Computed values

According to DFT (r2SCAN), TiCuSiAs [P4/nmm] has an optical absorption per unit volume of a small spherical particle in water between 400 and 700 nm of 11 μm²/μm³ and an optical absorption per unit volume of a small spherical particle in water between 700 and 1350 nm of 4.3 μm²/μm³.

According to DFT (r2SCAN), La2Au4Zn3Sn [P-4m2] has an optical absorption per unit volume of a small spherical particle in water between 400 and 700 nm of 23 μm²/μm³ and an optical absorption per unit volume of a small spherical particle in water between 700 and 1350 nm of 5.0 μm²/μm³.